hydroxylated rutile SnO2(110), with 4.7 terminal OH and 4.7 bridging OH per nm², etch step *Sn + *OH + HBr(g) → *Sn-Br + H2O(g) (HBr turning OH into H2O), 1.29 nm² cell / r2SCAN+rVV10 (remark: sensitive to the slab's thickness) / length of the new Sn-Br bond in the product: 2.59 Å